DFT results

Calculations on intermetallic TaW2 [P63/mmc] with DFT-PBEsol yield a mean atomic volume of 17.1 A^3/atom. Calculations on Ti2WMoCo8 [P3m1] with EAM (force field) yield a VRH shear modulus G of 63.61 GPa, a Young's modulus (Voigt–Reuss–Hill average) of 170.1 GPa, an elastic stiffness c11 of 276.4 GPa, an elastic stiffness c12 of 131.0 GPa, an elastic stiffness c13 of 119.5 GPa and an elastic stiffness c33 of 273.4 GPa. With hybrid DFT (HSE06), we obtain for yttrium scandium gallium nitride (Y2Sc3GaN6) [Pm] a cell parameter a of 5.670 Å, a cell length b of 3.237 Å, a unit-cell parameter c of 7.918 Å, a crystal density of 5.330 g/cm³, a mean nearest-neighbor separation of 2.249 Å and a lattice parameter β (conventional cell) of 91.02 degrees. With r²SCAN+D3(BJ), we obtain for C6Cl8O4 [P-1] (at 3 GPa) a calculated energy gap of 2.44 eV.